First-principles data

When an ordered monolayer of the phosphonic acid C11H25O3P (R-PO(OH)2 → RPO3H* + ½ H2, R = undecyl) on pristine (100) facet of Cu (3.94 molecules/nm², 1 per cell) is calculated with rev-vdW-DF2 (remark: this kind of calculation missed its lab check; such changes were mostly too negative), the work function change upon coating is -1.32 eV. We ran r²SCAN ΔSCF on r²SCAN+rVV10 geometries on a surface Al atom (bonded to 3 O, and to N of the adsorbate; 0.3 Å above the adsorbate-free surface's top heavy atom) beside intact adsorbed aniline on pristine α-Al2O3(0001) (adsorbate coverage of 0.73 per nm²) and found that its Al 2p3/2 CLS relative to the substrate component is -0.26 eV, its ΔBE_initial(Al 2p3/2) vs. substrate peak is -0.58 eV and its final-state component of the Al 2p3/2 CLS (referenced to the substrate line) is 0.32 eV. When the reaction [C4H9S]* + Hf(NMe2)4 → NMe2* + [C4H9S]Hf(NMe2)3 (Hf(NMe2)4 = tetrakis(dimethylamido)hafnium) at a full inhibitor layer of butanethiol (bound by BuSH + OH* → C4H9S* + H2O; 2.7 per nm²) on amorphous TiO2 with 4.1 OH per nm² (1.46 nm² cell, gas at 10 Pa) is calculated with transition-state theory on HSE06-D3(BJ)//r²SCAN+rVV10 (remark: not checked against measurements; no saddle was found; one patch of a glass that a learned potential made; the adsorbed product is only the whole precursor, with a bridging ligand; the products lie above the transition state; with estimated vibrations), the base-10 logarithm of the per-site net rate in s⁻¹ at 150 °C, assuming no competing reactions is -3.0, the base-10 logarithm of the per-site net rate in s⁻¹ at 250 °C, assuming no competing reactions is 0.9 and the base-10 logarithm of the per-site net rate in s⁻¹ at 350 °C, assuming no competing reactions is 1.3. We ran HSE06 on polar orthorhombic (Pca21) Hf0.5Zr0.5O2 with Ge on 3.12% of the cation sites (stress-free, one quasi-random Zr16Hf15GeO64 cell) and found that its mean static relative permittivity at constant strain is 23.3, its static dielectric tensor component ε_11 at fixed strain, with 1 along the long axis a is 19.6, its clamped static relative permittivity along b is 25.5 and its ε_33^S (static, polar axis c) is 24.7. We ran r²SCAN+rVV10 on an isolated slab with 8 metal-atom layers built from bulk P42/nmc HfO2 in the (100) orientation (indices based on a 3.6 × 3.6 × 5.2 Å unit cell, F substituted for 1 O per 37 Å² on each face, 2 F per O removed) (remark: not checked against measurements; it may have no barrier to the lower form; only metastable) and found that its mean bond length of F bound to 1 cation (at the face with the lower vacuum level) is 1.91 Å, its mean Bader charge of F bound to 1 cation (at the face with the lower vacuum level) is -0.69 e, its average metal–fluorine bond distance for F bonded to 2 cations on the side with the lower vacuum level is 2.16 Å, its Bader charge averaged over F sites bound to 2 cations on the face of lower vacuum level is -0.77 e, its average metal–oxygen bond distance for O bonded to 3 cations on the side with the lower vacuum level is 2.10 Å and its Bader charge averaged over O sites bound to 3 cations on the face of lower vacuum level is -1.29 e. We ran ωB97M-V//r²SCAN+rVV10 on the ligand transfer O* + NbCl5 → O-NbCl4* + Cl*, which hands Cl to a top Zr atom (originally bonded to 6 O) on clean monoclinic ZrO2(-111) surface (A = 1.33 nm² per surface cell) (remark: not checked against measurements; a higher saddle may lie on the way) and found that its intrinsic activation energy (relative to the adsorbed reactant) is 0.39 eV, its TS energy relative to separated reactants is -3.25 eV and its reverse reaction barrier is 0.75 eV. When an O atom (neighbours Zn at 1.84 Å (which has 4 O), In at 2.09 Å (5 O), In at 2.14 Å (5 O); 2.79 Å from the defect) at an O vacancy (charge +2; the missing O was bonded to 1 Ga and 3 Zn; nearest metals Zn at 1.8 Å, Ga at 2.0 Å, Zn at 2.8 Å, Zn at 2.8 Å and In at 3.5 Å) in reduced-density amorphous InGaZnO4 (ρ = 5.24 g cm⁻³) (broadened by 1 eV, energy scale aligned to the experimental peak of ZnO) is calculated with r²SCAN with a full core hole (remark: such values missed their lab check; a learned potential made the glass; includes a lasting rearrangement of the glass), the onset energy of the oxygen K-edge NEXAFS spectrum at the 0.25 Mb level is 531.51 eV, the O K-edge absorption centroid position in the 528–548 eV window is 538.67 eV, the location of the 1st of 3 maxima in the O K-edge absorption cross-section is 533.1 eV, the O K-edge absorption peak energy (2nd of 3 peaks) is 537.7 eV and the photon energy at the 3rd of 3 O K-edge absorption maxima is 544.6 eV. We ran HSE06 on r²SCAN+rVV10 geometries on wurtzite AlN with Mg on 12.5% of the cation sites and Si on 12.5% of the cation sites (stress-free, one quasi-random Al36Mg6Si6N48 cell, lowest unconstrained path found for polarization reversal in 48 formula units) (remark: not checked against measurements) and found that its switching barrier E_b is 75.3 meV per formula unit. We ran scalar-relativistic MP2 on an isolated pair of neutral Rh and Ir atoms (lowest electronic state found, relative to the separate atoms) (remark: not checked against measurements; lacks spin-orbit coupling, which matters here; far from CCSD(T), as second order isn't enough) and found that its interaction potential at an internuclear distance of 1.5 Å is 15.99 eV, its interaction potential at an internuclear distance of 1.6 Å is 7.360 eV, its interaction potential at an internuclear distance of 1.8 Å is -0.876 eV and its interaction potential at an internuclear distance of 2 Å is -3.728 eV. We ran HSE06 on r²SCAN+rVV10 geometries on P42/nmc tetragonal ZrO2, Y on 6.25% of cation sites, compensating O vacancies on 1.56% of O sites (epitaxial constraint: polar phase (111), biaxial strain +2%, orientation of lowest energy for this phase, 1 SQS, Zr30Y2O63) (remark: not checked against measurements; the tetragonal cell is distorted, and is tetragonal only on average) and found that its highest occupied electronic level measured from that of the polar Pca2_1 film, with energies lined up at the anions is -0.07 eV and its CBM position referenced to the CBM of the polar Pca21 film, using anion alignment is 0.63 eV. We ran optB88-vdW//rev-vdW-DF2 on scission of SiH2Cl* into SiH2* and Cl* on the (011) face of PtSi terminated by Si (axes b < a < c) (remark: the same calculation in rev-vdW-DF2 missed its lab check; no saddle, as the path falls straight to the products) and found that its barrier along the proposed path, relative to the adsorbed reactant is 0.35 eV. When an I atom (bonded to Hf; one of 4 alike) of intact adsorbed HfI4 on α-quartz SiO2(0001) with 9.7 geminal silanols per nm² (coverage 0.70 per nm²) is calculated with HSE06 ΔSCF on r²SCAN+rVV10 geometries (remark: its lab check passed, but had no case like this), the I 3d5/2 binding energy (referenced to the vacuum level of the adsorbate-free surface, calibrated to one measured line) is 625.20 eV. We ran transition-state theory on optB88-vdW//r²SCAN+rVV10 on tricarbonyl(cycloheptatriene)molybdenum adsorbed on a full inhibitor layer of butanal (bound by butanal → C4H8O*; 0.9 per nm²) on amorphous Si3N4 surface with 4.3 NH2 nm⁻² and 4.3 NH nm⁻² (1.16 nm² supercell, gas pressure 10 Pa) (remark: not checked against measurements; one patch of a glass that a learned potential made; the slab has a lower form; with estimated vibrations) and found that its log10 of the equilibrium site occupancy (fraction of sites) by the intact molecule at 250 °C, neglecting reactions is -4.4. When the SiH2Cl2 + AlI3 → SiH2ClI + AlClI2 TS (ligand exchange, gas phase) (singlet pathway) is calculated with ωB97X-D3(BJ), the r_Si–Cl (breaking bond) is 2.33 Å, the Mayer bond index of the breaking Si···Cl bond is 0.66, the r_Al–I (breaking bond) is 2.55 Å, the Mayer bond index of the breaking Al···I bond is 0.82, the r(Si–I) for the bond being formed is 2.79 Å and the Mayer bond order of the forming Si-I bond is 0.61. When the gas-phase ion-pair formation e⁻ + tBuSH → CH3C(CH2)(CH3)SH⁺ (rearranged) + H⁻ + e⁻ (parent molecule: tert-butanethiol) is calculated with B2GP-PLYP-D3(BJ)//ωB97X-D3(BJ) (remark: not checked against measurements), the minimum energy thermochemically required for the reaction at 0 K is 9.86 eV. When an adlayer of CH3CH(CH2)CH3 on Al/Sc-terminated Al3Sc(111) (1.16 nm² cell) is calculated with rev-vdW-DF2 (remark: not checked against measurements; the surface itself rearranges; at best metastable in rev-vdW-DF2; a forced packing, past saturation; may be far too high, as forms that rebuild the surface were set aside), the average formation energy per adsorbed species at 6.9 per square nanometre, relative to CH4 and H2 in the gas phase is 3.52 eV. When O diffusion along the Σ9 (114)[1-10] symmetric tilt grain boundary in bcc Mo is calculated with PBEsol (remark: the same calculation in r2SCAN missed its lab check; the saddle lies below the minimum in this method, so it's no true barrier), the change in diffusion activation energy from bulk to boundary (direction of lowest activation energy) is 0.92 eV and the minimum Q_gb plus segregation energy, relative to lattice diffusion is -1.51 eV. When rock-salt Ga0.75Sc0.25N doped with 12.5 at.% B (cation basis) (no applied stress, one SQS realization with cell contents Ga30Sc12B6N48) is calculated with r²SCAN+rVV10, the effective CN of N is 4.1 and the average bond distance of N to its bonded neighbors is 1.924 Å. When substitutional As at the Ir site 0.6 Å below the Si-terminated IrSi(011) surface (unit cell with b < a < c, As leaves the site during geometry optimization) is calculated with rev-vdW-DF2, the height of As relative to the top atomic plane of the clean surface is 0.84 Å, the deviation of the arsenic atom from the regular lattice position is 1.57 Å, the nearest-neighbor As–Ir distance is 2.42 Å, the nearest-neighbor As–Si distance is 2.50 Å, the Bader net atomic charge Q(As) is -0.01 e and the largest shift in a host atom's position is 0.38 Å. When the Ag_Ni defect in MnP-type NiSi is calculated with PBEsol (remark: not checked against measurements), the V_rel is 8.8 Å^3, the dE_f/dε for biaxial strain in the (001) plane, tension positive is -121 meV/% and the dE_f/dε (uniaxial stress ∥ [100], tensile ε > 0) is -35 meV/%. When the elementary step Ti(CH3NCH2)* → Ti* + CH3NCH2* on the Si/Ti-terminated Ti5Si3(0001) slab is calculated with harmonic transition-state theory on rev-vdW-DF2 (remark: this method missed its lab check on barriers), the log10 of the rate constant of the forward reaction in s⁻¹ at 200 °C is 6.2, the log10 of the rate constant of the forward reaction in s⁻¹ at 300 °C is 7.4 and the log10 of the rate constant of the forward reaction in s⁻¹ at 400 °C is 8.2. When a surface Rh atom (bonded to 9 Rh, and to Cl and Nb of the adsorbate; 0.2 Å above the adsorbate-free surface's top heavy atom; one of 2 alike) beside intact adsorbed NbCl5 on pristine rhodium (111) substrate (adsorbate coverage of 1.01 per nm²) is calculated with r²SCAN+rVV10 (remark: at best metastable, as a reacted form is lower), the shortest Rh-Rh bond distance is 2.65 Å, the upper end of the Rh–Rh bond-length range is 2.81 Å, the substrate–adsorbate bond distance d(Rh–Cl) is 2.38 Å and the substrate–adsorbate bond distance d(Rh–Nb) is 2.81 Å. We ran r²SCAN + a Boltzmann size-effect model on half-Heusler MgNiSb ((110)-oriented single crystal, current direction [1-10], completely diffuse boundary scattering at the surfaces) (remark: not checked against measurements; its bulk resistivity comes from a calculation that missed its lab check) and found that its ρ(295 K) of a square wire, w = h = 5 nm is 31.4 uOhm cm, its ρ(295 K) of a square wire, w = h = 10 nm is 19.6 uOhm cm and its ρ(295 K) of a square wire, w = h = 20 nm is 13.7 uOhm cm. We ran r2SCAN on H interstitial in amorphous In-Ga-Zn-O (In:Ga:Zn = 10:1:1) (+1 charge state, OH with O bonded to In×3 (2.16/2.29/2.46 Å), d(H···O) = 2.58 Å to the next O) (remark: a learned potential made the glass; this method's wavenumbers just missed their lab check) and found that its harmonic O-H stretching frequency is 3664 cm-1, its d_O-H is 0.972 Å and its Bader atomic charge of H is 0.60 e. When gaseous SF2Br (name: bromodifluorosulfur) is calculated with PBE0-D3(BJ)//ωB97X-D3(BJ), the IP_ad is 8.12 eV. When the reaction MoCl5 → MoCl5* (between the inhibitors) at a full inhibitor layer of hexanethiol (bound by HexSH → C6H13S* + ½ H2; 6.1 per nm²), less one molecule per cell, on clean (110) surface of tungsten (1.48 nm² supercell, gas pressure 10 Pa) is calculated with transition-state theory on optB88-vdW//r²SCAN+rVV10 (remark: not checked against measurements; each molecule is taken to wait as the bound ion; from a constrained structure, not a true saddle; the adsorbed precursor is ionized, so this holds only at about one per cell; the inhibitors move aside, over an unknown barrier; the reference layer relaxed to a lower form; the top may be a constrained point on the way into the layer; with estimated vibrations), the Arrhenius activation energy of the reaction from the adsorbed state at 400 °C is 1.42 eV and the log10 of the forward rate constant from the adsorbed state (s⁻¹) at 400 °C is 1.5. When the gas-phase ion-pair formation e⁻ + InMe2(CH2Ph) → InMe2⁺ + CH2Ph⁻ + e⁻ is calculated with PBE0-D3(BJ)//ωB97X-D3(BJ) (remark: not checked against measurements), the minimum energy thermochemically required for the reaction at 0 K is 7.13 eV. We ran HSE06 on interstitial Cl (Cl_i) diffusion in cassiterite (O2Sn) (path: the lowest for long-range travel along one line, charge +1) (remark: not checked against measurements) and found that its migration barrier is 0.62 eV. When polar orthorhombic (Pca21) Hf0.5Zr0.5O2 with N on 6.25% of the anion sites and compensating vacancies on 3.12% of the O sites (stress-free, one quasi-random Hf16Zr16O58N4 cell, single domain, axis 1 the long one and 3 along the polarization as counted from fluorite) is calculated with PBEsol (remark: not checked against measurements; functionals disagree widely), the piezoelectric modulus d33 is -0.1 pm/V and the effective d33,f of a film clamped by its substrate, along c is -0.83 pm/V. We ran r²SCAN on r²SCAN+rVV10 geometries on a C atom (bonded to 2 H and 2 C; one of 2 alike) of intact adsorbed BuSH on bare (110) face of NiAl (adsorbate coverage of 1.08 per nm²) (remark: the hole is probably overscreened in this small cell) and found that its net Bader charge of the core-ionized carbon atom, core-hole charge included is -1.07 e and its gain in QTAIM electron population of the adsorbate due to the core hole (exaggerates the charge transfer) is 0.37. We ran RPBE on rescaled r²SCAN geometries on a free-standing 0.93 nm diameter [110] nanowire of NbP (I41md) (20 atoms per repeat, as Nb10P10) (remark: this method missed its lab check on elements' work functions; partly reconstructed from the ideal cut) and found that its work function is 3.95 eV. When the ethylenediamine-assisted Si–O hydrolysis step in the aqueous etching of SiO2 (modeled by the Si(OSiH3)2(OH)-OSiH3 cluster) (associative pathway, 3 additional explicit waters, etchant concentration 1 mol/L) is calculated with B3LYP-D4/C-PCM (remark: this method missed its lab check), the Gibbs free energy at 25 °C of the upper point relative to the lower point (points taken from the ωB97M-V barrier) is 48.6 kJ/mol.